DFT results

Ga2O3 (amorphous), O atom (neighbours Ga at 1.83 Å (which has 4 O), Ga at 1.90 Å (5 O), Ga at 1.99 Å (5 O)), defect-free, quenched sample 2, 1 eV broadening, energy scale calibrated to ZnO's measured peak by r²SCAN with a full core hole (remark: such values missed their lab check; a learned potential made the glass) → leading-edge position of the O K-edge XAS at σ_abs = 0.25 Mb 532.65 eV, intensity-weighted mean energy of the O K-edge absorption (528–548 eV) 538.94 eV, position of the 1st of 2 absorption peaks at the O K edge 534.3 eV, O K-edge absorption peak energy (2nd of 2 peaks) 540.0 eV
amorphous InGaZnO_x (In/Ga/Zn molar ratio 1/3/6), O atom (neighbours Zn at 1.94 Å (which has 4 O), Zn at 1.95 Å (5 O), Zn at 1.97 Å (4 O), In at 2.08 Å (6 O)), defect-free, quenched sample 2, 1 eV broadening, energy scale calibrated to ZnO's measured peak by LAK with a full core hole on r²SCAN geometries (remark: such values missed their lab check; a learned potential made the glass) → leading-edge position of the O K-edge XAS at σ_abs = 0.25 Mb 532.36 eV, intensity-weighted mean energy of the O K-edge absorption (528–548 eV) 538.66 eV, position of the 1st of 2 absorption peaks at the O K edge 535.7 eV, O K-edge absorption peak energy (2nd of 2 peaks) 539.1 eV
InGaZnO4 (amorphous), O atom (neighbours Ga at 1.90 Å (which has 4 O), Zn at 2.14 Å (4 O), In at 2.18 Å (4 O), Zn at 2.22 Å (4 O); 2.51 Å from the defect) at an O vacancy (charge +2; the missing O was bonded to 1 Ga and 3 Zn; nearest metals Zn at 2.1 Å, Zn at 2.1 Å, Ga at 2.1 Å, Zn at 2.3 Å and Ga at 3.1 Å), 1 eV broadening, energy scale calibrated to ZnO's measured peak by r²SCAN with a full core hole (remark: such values missed their lab check; a learned potential made the glass) → leading-edge position of the O K-edge XAS at σ_abs = 0.25 Mb 531.88 eV, intensity-weighted mean energy of the O K-edge absorption (528–548 eV) 538.06 eV, position of the 1st of 3 absorption peaks at the O K edge 534.6 eV, O K-edge absorption peak energy (2nd of 3 peaks) 536.5 eV, energy position of peak 3 of 3 in the O K-edge absorption spectrum 543.2 eV
amorphous In-Ga-Zn oxide (In:Ga:Zn = 3:1:1), O atom (neighbours Ga at 1.87 Å (which has 4 O), Zn at 1.99 Å (4 O), In at 2.14 Å (6 O), In at 2.54 Å (6 O)), defect-free, quenched sample 3, 1 eV broadening, energy scale calibrated to ZnO's measured peak by r²SCAN with half a core hole (remark: such values missed their lab check; a learned potential made the glass) → leading-edge position of the O K-edge XAS at σ_abs = 0.25 Mb 532.01 eV, intensity-weighted mean energy of the O K-edge absorption (528–548 eV) 538.89 eV, position of the 1st of 4 absorption peaks at the O K edge 534.1 eV, O K-edge absorption peak energy (2nd of 4 peaks) 536.9 eV, energy position of peak 3 of 4 in the O K-edge absorption spectrum 538.6 eV, photon energy of the 4th of 4 absorption maxima at the oxygen K edge 542.5 eV